[r2SCAN] Zn₈AlGa (space group C2/m, No. 12): atomic volume = 14.8 A^3/atom
[OFR2] BaMgCu (space group P4/nmm, No. 129), ε_biax = -2% in the (001) plane: density of states within about 0.2 eV of the Fermi energy = 0.747 states/eV per atom
[r2SCAN+D3(BJ)] WSSe (space group P-6m2), P-6m2 order with 7% unlike pairs: theoretical density = 8.498 g/cm^3, average nearest-neighbor distance = 2.459 Å, lattice constant a = 3.232 Å, lattice parameter c = 25.48 Å
[PBEsol] Ta2Nb2SiC2 (space group R3m), R3m order with 43% unlike pairs: calculated bandgap energy = 0.00 eV
[SCAN] SiGeS₄ (space group I4̄, No. 82), ε_biax = -3% in the (100) plane: reciprocal of the direction-averaged inverse hole effective mass = 1.092 mₑ
[HSE06] CdSnSTe (space group Cm, No. 8): calculated bandgap energy = 0.00 eV
[HSE06] Cr2ZrTiN4 (space group C2/m), spins parallel: largest single-site spin moment (m_max) = 2.601 μB
[r2SCAN] Mo3Sb7 (space group Im-3m), +1% uniaxial strain along [001]: calculated bandgap energy = 0.00 eV
[PET-MAD-S 1.6 (machine-learned potential)] Sr₂TaNO₃ (space group Immm, No. 71), under 6 GPa: atomic volume = 14.1 A^3/atom
[r2SCAN] ScBi2SeS3Cl (space group Cm), +1.5% biaxial strain in the (001) plane, other dimensions held: strain energy = 3.642 meV atom⁻¹, average in-plane stress (tensile positive) = 1.615 GPa
[r2SCAN] PbHfSe₃ (space group Amm2, No. 38): conduction-band effective mass = 0.44 mₑ
[MS2] MnZrO₃ (space group R3c, No. 161), +1.5% biaxial strain in (0001), no Poisson relaxation: calculated smallest direct gap = 2.647 eV
[MGGAC] AuCl3 (space group P21/c), at 2 GPa: calculated smallest direct gap = 1.759 eV
[PBEsol] Fe₆CN₂ (space group P3̄1m, No. 162), under 20 GPa: lattice parameter c = 4.304 Å, theoretical density = 8.231 g/cm^3, average nearest-neighbor distance = 1.853 Å, minimum distance from N to its nearest neighbors = 1.852 Å, longest center-to-vertex distance in the N coordination polyhedron = 1.852 Å, (V − V0)/V0 = -7.157 %
[WC] Sr2Au3AlPb4 (space group P-4m2): density of states within about 0.2 eV of the Fermi energy = 0.392 states/eV per atom
[MACE-MPA-0 (machine-learned potential)] W₂Co₃NiSi₆ (space group R3m, No. 160): elastic constant C44 = 73.45 GPa, Hill-averaged Poisson ratio = 0.348, speed of sound (longitudinal, polycrystalline) = 5.838 km s⁻¹, vt (polycrystal) = 2.820 km s⁻¹, Debye temperature from elastic constants = 394.7 K